Simulation summary

| crystal | case | method | S-H distance (bond that the reaction breaks) [Å] | S-H Mayer bond order (bond that the reaction breaks) | Rh-S distance (bond that the reaction forms) [Å] | Rh-S Mayer bond order (bond that the reaction forms) | Rh-H distance (bond that the reaction forms) [Å] | Rh-H Mayer bond order (bond that the reaction forms) |
|---|---|---|---|---|---|---|---|---|
| reactant complex of the gas-phase oxidative addition Rh(EtCp) + H2S → RhH(EtCp)(SH) | 2S+1 = 3 | ωB97X-D3(BJ) | 1.35 | 0.94 | 2.32 | 0.63 | 3.01 | 0.00 |